La3MgIr2 (Ibam)
functional: r2SCAN
formation enthalpy: -0.66 eV atom⁻¹

LiCePO (P4/nmm)
functional: r2SCAN
formation enthalpy: -2.14 eV atom⁻¹